Calculated properties

## Sc2Ir2B (space group Imma)
r2SCAN results
volume: 14.5 Å³ per atom

## ZnPtS2 (space group R-3)
r2SCAN+rVV10 results
volume: 18.0 Å³ per atom